First-principles data

At the r2SCAN+rVV10 on rev-vdW-DF2 geometries level, an ordered monolayer of the carboxylic acid C13H26O2 (R-COOH → RCOO* + H*, R = dodecyl, H* on a surface anion) on bare rutile GeO2(110) (2.8 molecules per nm², 1 per cell) (remark: not checked against measurements; sensitive to the slab's thickness) shows an energy of reaction per attached molecule starting from the unfunctionalised substrate and the gas (negative if downhill) of -3.22 eV. At the r2SCAN+rVV10 on rev-vdW-DF2 geometries level, an ordered monolayer of the alcohol C12H26O (R-OH → RO* + ½ H2, R = dodecyl) on pristine (111) facet of Au (3.92 molecules per nm², 2 per cell) (remark: not checked against measurements; without the herringbone reconstruction) shows an energy of reaction per attached molecule starting from the unfunctionalised substrate and the gas (negative if downhill) of -0.15 eV and a surface work function prior to functionalisation of 5.30 eV. According to r2SCAN+rVV10 on rev-vdW-DF2 geometries, an ordered monolayer of the thiol C6H6S (R-SH → RS* + H*, R = phenyl, H* on a surface anion) on clean hexagonal La₂O₃(0001) (4.99 molecules per nm², 2 per cell) (remark: not checked against measurements; includes a rearrangement of the surface) has an energy of reaction per attached molecule starting from the unfunctionalised substrate and the gas (negative if downhill) of -1.56 eV. At the optB88-vdW on rev-vdW-DF2 geometries level, an ordered monolayer of the phosphonic acid C6H7O3P (R-PO(OH)2 → RPO3H* + ½ H2, R = phenyl) on pristine (111) facet of Rh (3.22 molecules per nm², 1 per cell) (remark: not checked against measurements) shows an energy of reaction per attached molecule starting from the unfunctionalised substrate and the gas (negative if downhill) of -1.98 eV. At the BEEF-vdW on rev-vdW-DF2 geometries level, an ordered monolayer of the phosphonic acid C6H7O3P (R-PO(OH)2 → RPO3H* + ½ H2, R = phenyl) on pristine (110) facet of Ta (3.72 molecules per nm², 2 per cell) (remark: not checked against measurements; a ring has leant over, and binds through its carbons) shows an energy of reaction per attached molecule starting from the unfunctionalised substrate and the gas (negative if downhill) of -3.15 eV. According to BEEF-vdW on rev-vdW-DF2 geometries, an ordered monolayer of the phosphonic acid C11H25O4P (R-PO(OH)2 → RPO3H* + H*, R = 11-hydroxyundecyl, H* on a surface anion) on bare (10-10)-oriented GaN surface (4.06 molecules per nm², 2 per cell) (remark: not checked against measurements; protons moved, so the layer isn't quite the equation's product) has an energy of reaction per attached molecule starting from the unfunctionalised substrate and the gas (negative if downhill) of -4.68 eV. At the optB88-vdW on rev-vdW-DF2 geometries level, an ordered monolayer of the phosphonic acid C6H7O3P (R-PO(OH)2 → RPO3* + H2, R = phenyl) on bare Pt(111) (4.28 molecules per nm², 2 per cell) (remark: not checked against measurements) shows an energy of reaction per attached molecule starting from the unfunctionalised substrate and the gas (negative if downhill) of -0.39 eV. According to r2SCAN+rVV10 on rev-vdW-DF2 geometries, an ordered monolayer of the thiol C18H38S (R-SH → RS* + ½ H2, R = octadecyl) on bare WC(0001), ending in W (4.55 molecules per nm², 1 per cell) (remark: not checked against measurements) has an energy of reaction per attached molecule starting from the unfunctionalised substrate and the gas (negative if downhill) of -4.12 eV and a surface work function prior to functionalisation of 5.15 eV. At the r2SCAN+rVV10 on rev-vdW-DF2 geometries level, an ordered monolayer of the alcohol C18H38O (R-OH → RO* + H*, R = octadecyl, H* on a surface anion) on bare (100)-oriented MgO surface (3.79 molecules per nm², 1 per cell) (remark: not checked against measurements; protons moved, so the layer isn't quite the equation's product) shows an energy of reaction per attached molecule starting from the unfunctionalised substrate and the gas (negative if downhill) of -2.20 eV. At the r2SCAN+rVV10 on rev-vdW-DF2 geometries level, an ordered monolayer of the phosphonic acid C18H39O3P (R-PO(OH)2 → RPO3* + H2, R = octadecyl) on bare (110)-oriented NiAl surface (3.46 molecules per nm², 2 per cell) (remark: not checked against measurements; the molecules pull a cation off the surface, and may etch it) shows an energy of reaction per attached molecule starting from the unfunctionalised substrate and the gas (negative if downhill) of -4.33 eV. At the optB88-vdW on rev-vdW-DF2 geometries level, an ordered monolayer of the phosphonic acid C11H23O3P (R-PO(OH)2 → RPO3H* + ½ H2, R = undec-10-enyl) on pristine (111) facet of Ni (3.85 molecules per nm², 1 per cell) (remark: not checked against measurements) shows an energy of reaction per attached molecule starting from the unfunctionalised substrate and the gas (negative if downhill) of -2.70 eV. At the optB88-vdW on rev-vdW-DF2 geometries level, an ordered monolayer of the thiol C4H10S (R-SH → RS* + H*, R = butyl, H* on a surface anion) on bare (10-10)-oriented AlN surface (4.32 molecules per nm², 2 per cell) (remark: not checked against measurements) shows an energy of reaction per attached molecule starting from the unfunctionalised substrate and the gas (negative if downhill) of -3.38 eV. At the optB88-vdW on rev-vdW-DF2 geometries level, an ordered monolayer of the phosphonic acid C8H19O3P (R-PO(OH)2 → RPO3H* + ½ H2, R = octyl) on bare Pd(111) (5.09 molecules per nm², 1 per cell) (remark: not checked against measurements; r2SCAN+rVV10's magnetism here may be an artefact) shows an energy of reaction per attached molecule starting from the unfunctionalised substrate and the gas (negative if downhill) of -1.82 eV. According to r2SCAN+rVV10 on rev-vdW-DF2 geometries, an ordered monolayer of the carboxylic acid C13H10O2 (R-COOH → RCOO* + ½ H2, R = biphenyl-4-yl) on pristine (100) facet of Cu (4.51 molecules per nm², 2 per cell) (remark: not checked against measurements) has an energy of reaction per attached molecule starting from the unfunctionalised substrate and the gas (negative if downhill) of -1.92 eV and a surface work function prior to functionalisation of 4.65 eV. According to rev-vdW-DF2, an ordered monolayer of the phosphonic acid C12H27O3P (R-PO(OH)2 → RPO3H* + ½ H2, R = dodecyl) on bare (100)-oriented ZrN surface (3.82 molecules per nm², 2 per cell) (remark: not checked against measurements) has an energy of reaction per attached molecule starting from the unfunctionalised substrate and the gas (negative if downhill) of -4.79 eV, a monolayer formation energy per unit area from the uncoated surface and the gas (negative if favourable) of -18.3 eV/nm² and a surface work function prior to functionalisation of 2.73 eV. According to rev-vdW-DF2, an ordered monolayer of the phosphonic acid C8H19O3P (R-PO(OH)2 → RPO3H* + H*, R = octyl, H* on a surface anion) on bare (110)-oriented RuO₂ surface (2.55 molecules per nm², 1 per cell) (remark: not checked against measurements; r2SCAN+rVV10's magnetism here may be an artefact; without spin, though the layer may be magnetic) has an energy of reaction per attached molecule starting from the unfunctionalised substrate and the gas (negative if downhill) of -4.11 eV and a monolayer formation energy per unit area from the uncoated surface and the gas (negative if favourable) of -10.5 eV/nm².